Simulation summary

| Compound | Space group | Theory | Bulk modulus [GPa] |
|---|---|---|---|
| AlSiTa | Fdd2, orthorhombic | r2SCAN+rVV10 | 173 |